Calculated properties

compound & space group & system & functional & result \\
\hline
LuAcCl6 & C2 & - & r2SCAN+rVV10 & density 3.98 g/cm³; energy above competing phases 111 meV/atom; cohesive energy 4.72 eV/atom \\
Np$_{2}$Se$_{3}$S$_{2}$ & P4$_{2}$/mcm, No. 132 & - & DFT-r2SCAN & density 8.24 g/cm³; energy above competing phases 85 meV/atom; cohesive energy 4.65 eV/atom; states at Fermi level 0.33 per eV per atom \\
Ti7Ni16Si6 & Fm-3m & compare: mixture & RPBE against the same mixture & energy in RPBE above the mixture of its competing phases 41 meV per atom \\
Ra$_{2}$YBiO$_{6}$ & Fm$\bar{3}$m, No. 225 & - & r2SCANh & calculated least direct gap 3.56 eV; density 8.66 g/cm³; energy above competing phases -124 meV/atom \\
GaThTaO$_{6}$ & Cm, No. 8 & - & DFT-HSE06 & calculated least direct gap 5.58 eV \\
BeAl2C2 & P63mc & - & DFT-PBE & calculated band gap 1.61 eV \\
MnSO$_{4}$·H$_{2}$O & C2, No. 5 & - & r2SCAN+U & largest atomic moment 4.18 μB; magnetisation 0.00 T; lead of parallel spins over the best other order -2 meV per magnetic atom \\
KSnP & P$\bar{6}$m2, No. 187 & - & DFT-HSE06 & calculated least direct gap 1.41 eV \\